DFT results

When TiPtSi₂ (titanium platinum silicide) (Pmn2₁) is calculated with rVV10, the volume per atom is 15 Å^3/atom.

When intermetallic NiAl₂ (I4/mmm) is calculated with PBEsol, the K_0 is 134 GPa.

When TiGe (titanium germanide) (P4/nmm) is calculated with PBEsol+SOC, the computed energy band gap is 0.0 eV.

We ran PBE+D3(BJ) on MoW₃S₂Te₆ (Pm) (ε_biax = -1% in the (001) plane) and found that its computed energy band gap is 0.0 eV.